{"compound": "rock-salt PbSe", "space_group": "Fm-3m", "method": "GGA-PBEsol", "calculated gap between filled and empty levels [eV]": 0.155}
{"compound": "NbP", "space_group": "I4₁md, #109", "method": "AM05", "calculated gap between filled and empty levels [eV]": 0.065}
{"compound": "ordered Ga₀.₈₇₅Al₀.₁₂₅As", "space_group": "Pm, #6", "system": "v_As⁰ center (site 6 of 6), 32 atoms/cell", "method": "r2SCAN+D4", "calculated gap between filled and empty levels [eV]": 0.000}
{"compound": "GaIn₂PAs₂", "space_group": "Imm2, #44", "method": "GGA-PBE", "remark": "doubtful: the k-points may have missed a band edge, or a crossing of bands", "calculated gap between filled and empty levels [eV]": 0.045}
{"compound": "ordered Ge₀.₇₅Si₀.₂₅", "space_group": "P3m1, #156", "system": "P_Si center (site 2 of 2), P doping level: 12.5%", "method": "HSE", "calculated gap between filled and empty levels [eV]": 0.000}
{"compound": "ordered In₀.₅Ga₀.₅S₀.₅Se₀.₅", "space_group": "P3m1, #156", "system": "Ge_Ga center (next to 1 Ga and 3 S), substituted fraction x = 1/8", "method": "PBE+D3(BJ)", "remark": "doubtful: the moment doesn't fit the electron count, so bands are partly filled on this k-mesh", "calculated gap between filled and empty levels [eV]": 0.000}
{"compound": "In6AlAs4Sb3", "space_group": "Imm2", "method": "LDA", "calculated gap between filled and empty levels [eV]": 0.020}
{"compound": "ordered SnSe₀.₅Te₀.₅", "space_group": "R3̄m, #166", "system": "v_Sn⁰ center, 28 atoms/cell", "method": "PW91", "calculated gap between filled and empty levels [eV]": 0.000}
{"compound": "chalcopyrite GaCuS₂", "system": "Hᵢ⁰ center, 32 atoms/cell", "method": "rSCAN", "calculated gap between filled and empty levels [eV]": 0.081}
{"compound": "TaNb3P4", "space_group": "C2", "system": "Ti substituting for Nb (site 2 of 2), 1 in 12", "method": "GGA-PBE", "remark": "doubtful", "calculated gap between filled and empty levels [eV]": 0.000}
{"compound": "LiInTe2", "space_group": "P3m1", "system": "neutral Te interstitial, 36-atom cell", "method": "LDA", "calculated gap between filled and empty levels [eV]": 0.000}
{"compound": "PtHfSi", "space_group": "Pnma, #62", "method": "BLYP", "calculated gap between filled and empty levels [eV]": 0.000}
{"compound": "ordered MoS₀.₅Te₁.₅", "space_group": "P3m1, #156", "system": "v_S⁰ center, 24 atoms/cell", "method": "LDA", "calculated gap between filled and empty levels [eV]": 0.000}
{"compound": "ordered In₀.₂₅Ga₀.₇₅Te₀.₅S₀.₅", "space_group": "P3m1, #156", "system": "S_Te⁰ center (site 1 of 2), 32 atoms/cell", "method": "PBE+D4", "calculated gap between filled and empty levels [eV]": 0.167}
{"compound": "CuAu-I ordered InGaAs2", "space_group": "P-4m2", "system": "neutral Ga-on-As antisite, under +1.5% of biaxial strain in the (001) plane, 32-atom cell", "method": "GGA-PBE", "calculated gap between filled and empty levels [eV]": 0.000}
{"compound": "ordered In₀.₇₅Ga₀.₂₅Se₀.₇₅S₀.₂₅", "space_group": "P3m1, #156", "system": "v_Se⁰ center (site 2 of 3), 32 atoms/cell", "method": "LDA", "calculated gap between filled and empty levels [eV]": 0.066}
{"compound": "Si3Ge5", "space_group": "Cm", "system": "Sb substituting for Si (next to 1 Ge and 3 Si), 16.7% Sb", "method": "GGA-PBEsol", "calculated gap between filled and empty levels [eV]": 0.000}
{"compound": "ordered W₀.₇₅Mo₀.₂₅SSe", "space_group": "P3m1, #156", "system": "v_Se⁰ center (site 2 of 4), 36 atoms/cell", "method": "HSE06@PBE", "calculated gap between filled and empty levels [eV]": 0.799}
{"compound": "ordered In₀.₂Al₀.₈P₀.₆As₀.₄", "space_group": "R3m, #160", "system": "Al_P⁰ center (next to 3 Al and 1 In), 40 atoms/cell", "method": "r²SCAN", "calculated gap between filled and empty levels [eV]": 0.000}
{"compound": "SnSi5", "space_group": "P2/m", "method": "RPBE", "calculated gap between filled and empty levels [eV]": 0.070}
{"compound": "D019 GaTi₃", "space_group": "P6₃/mmc, #194", "system": "Mn_Ti center, substituted fraction x = 1/18", "method": "HSE", "remark": "doubtful: the moment doesn't fit the electron count, so bands are partly filled on this k-mesh", "calculated gap between filled and empty levels [eV]": 0.000, "net spin moment of the cell [μB]": 2.5, "largest spin moment on one atom [μB]": 4.041}
{"compound": "BaB₆", "space_group": "R3̄m, #166", "system": "Oᵢ⁰ center, (111)-oriented, in-plane biaxial strain of +3%, supercell size 28 atoms", "method": "revPBE", "calculated gap between filled and empty levels [eV]": 0.000}
{"compound": "Ge₁₁Si", "space_group": "P1, #1", "system": "v_Ge⁰ center (site 5 of 11), 24 atoms/cell", "method": "LDA", "calculated gap between filled and empty levels [eV]": 0.000}
{"compound": "chalcopyrite GaCuSe₂", "system": "Cl_Se center, Cl doping level: 25%", "method": "GGA-PBE", "calculated gap between filled and empty levels [eV]": 0.000}